Calculated properties

* InHS (space group P-1): LDA electron effective mass 0.27 electron masses
* Rb2TeSeS4 (space group P1): mTASK electron effective mass 1.04 electron masses
* TaNbMo2C2 (space group P3m1): r2SCAN volume 13.2 Å³ per atom
* AuCsSeS (space group Pmc21), superlattice period 2 + 2: r2SCAN electron effective mass 0.59 electron masses